Simulation summary

DFT-r2SCAN gives neutral hydrogen in an interstitial position in hexagonal Pu₂O₃ (30-atom cell, O-rich) (remark: doubtful: it includes the strain energy of another functional's geometry) an E_form of -0.06 eV. r²SCAN-L gives L10 NbIr an average DOS within approximately ±0.4 eV of the Fermi level of 0.827 states/eV per atom. optB88-vdW predicts that iridium-site palladium (12-fold site) in Hf₃Ir₅B₂ (P4/mbm) (5% Pd) has an average DOS within approximately ±0.4 eV of the Fermi level of 0.351 states/eV per atom. DFT-r2SCAN predicts that Cu₄SnPb₇ (P4̄3m) has a formation energy of 0.16 eV atom⁻¹. DFT-HSE06 predicts that a (112̄0)-oriented SrCu₂Sn surface (R3̄m) (8.9 Å film) (remark: doubtful: this k-mesh is coarse for a metal) has a vacuum work function of 3.57 eV. DFT-PBEsol gives Rb₂NaZrOF₅ (I4mm) a volume of 16.1 A^3/atom. DFT-r2SCAN predicts that a sheet of 1T-TiSSe (P3m1) (1 layer) (remark: doubtful: it includes the strain energy of another functional's geometry) has a formation energy of -1.38 eV atom⁻¹. vdW-DF-cx predicts that In₅CP₂N₂ (C2/m) (remark: doubtful: it includes the strain energy of another functional's geometry) has a formation energy of 0.43 eV atom⁻¹. DFT-PBEsol gives P substituting for Te in Cd4S3Te (Cm) (1 in 4) (remark: doubtful) a calculated maximum gap around the Fermi energy of 0.211 eV. N12-SX gives copper-site tellurium in stannite Cu₂CdSnS₄ (1 in 8) (remark: doubtful) a M_tot per cell of 0.001 μ_B and a maximum local spin moment of 0.002 μ_B. MACE-MPA-0 (machine-learned potential) predicts that Cd₂Zn₃Hg₃S₆Se₂ (P1) has a shear modulus (VRH average) of 17.96 GPa, a VRH Young's modulus of 48.27 GPa, a max. Γ phonon freq. (computed cell) of 280.7 cm-1, a formation energy referenced to the Cm phases of CdZn₃S₃Se and CdHg₃S₃Se of 4.428 meV atom⁻¹, a Poisson's ratio (Hill) of 0.344 and a longitudinal sound velocity v_l (polycrystalline) of 3.639 km/s. DFT-HSE06 gives the (101) surface of Ruddlesden-Popper Sr3Fe2O6 (I4/mmm) (3.7 Å film) (remark: not the ground state; doubtful: this k-mesh is coarse for a metal) an electron affinity (EA) of 1.96 eV. r²SCAN+D3(BJ)-ATM+SOC predicts that a neutral nitrogen vacancy defect (site 2 of 4) in YScN₂ (P2/m) (24-atom cell, from the pure elements) (remark: doubtful: it includes the strain energy of another functional's geometry) has an E_form of 3.83 eV. HSE12s gives a (010)-oriented PbCd₂SeTe₂ surface (Cm) (4.5 Å film) an electron affinity (EA) of 3.23 eV. DFT-r2SCAN predicts that a neutral iridium-on-ruthenium antisite defect in VRuIr₆ (P4/mmm) (32-atom cell) has an average outward breathing displacement of the defect's nearest neighbours of 0.011 Å and a largest displacement of a host atom of 0.012 Å. N12-SX gives a (112̄0)-oriented Cd₃ZnS₂Te₂ surface (P3m1) (6.4 Å film) an electron affinity (EA) of 3.32 eV. DFT-r2SCAN predicts that a (110)-oriented V₂MoCr surface (P4/mmm) (4.2 Å film) has an average DOS within approximately ±0.2 eV of the Fermi level of 1.287 states/eV per atom. SOGGA predicts that a neutral Ni-on-Ga antisite (11-fold site) in MgNi6Ga8 (R-3) (30-atom cell, from the pure elements) (remark: doubtful: it includes the strain energy of another functional's geometry) has an E_form of 1.31 eV. DFT-r2SCAN gives a (010)-oriented Zr₂TiN₂ surface (C2/m) (4.6 Å film) a surface energy γ of 1.68 J/m2. MACE-MPA-0 (machine-learned potential) gives V₅Al (Cmmm) a volume of 13.6 A^3/atom. PBEsol+U gives TmZnSn₂ (P4/nmm) a net magnetic moment μ of 0.27 μ_B/atom. DFT-HSE06 gives a sheet of PbGe₂Br₆ (C2/m) (2 layers) a CBM effective mass of 0.30 m_0. DFT-r2SCAN predicts that a (101̄0)-oriented MoVC₂ surface (P3̄m1) (5.0 Å film) has a ⟨d_NN⟩ of 2.027 Å, a slab thickness between the outermost nuclei of 3.609 Å and a shortest interatomic contact of 1.967 Å. HSE12s gives Zn substituting for Pt in fluorite-type PtAl2 (Fm-3m) (1 in 8) an average DOS within approximately ±0.4 eV of the Fermi level of 0.327 states/eV per atom. PET-OMat-S (machine-learned potential) gives a neutral Te vacancy (site 1 of 6) in Cd5HgTe6 (P1) (24-atom cell, from the pure elements) an E_form of 2.34 eV. DFT-r2SCAN predicts that a (101̄0)-oriented Pd₂Sn surface (P6̄2m) (19.2 Å film) has a vacuum work function of 4.62 eV. MACE-MPA-0 (machine-learned potential) predicts that Mg₆AuZn (I4/mmm) has a C44 of 31.20 GPa, a Poisson's ratio (Hill) of 0.323, a longitudinal sound velocity v_l (polycrystalline) of 4.004 km/s, a transverse sound velocity v_t of the polycrystalline aggregate of 2.047 km/s and a Debye temperature from elastic constants of 250.0 K. BEEF-vdW predicts that nickel-site palladium in Ni₆CuIn₅ (P6̄m2) (1 in 18) has an average DOS within approximately ±0.4 eV of the Fermi level of 0.544 states/eV per atom. DFT-HSE06 predicts that selenium-site bromine (site 3 of 4) in CsTi₅Se₈ (C2/m) (1 in 16) has an average DOS within approximately ±0.4 eV of the Fermi level of 0.333 states/eV per atom. PBEsol+DMFT predicts that yttrium-site niobium in YB₆ (Pm3̄m) (1 in 8) has a largest long-lived d-shell local moment in the paramagnetic state of 0.256 μ_B and a largest instantaneous d-shell moment m_inst of 1.721 μ_B. MACE-MPA-0 (machine-learned potential) predicts that MgAg₂TiSe₄ (I4̄) (remark: without LO-TO splitting) has a highest-frequency Γ mode without LO–TO splitting of 283 cm-1. AM05 gives Ca6InO8 (Fm-3m) an average DOS within approximately ±0.4 eV of the Fermi level of 0.707 states/eV per atom.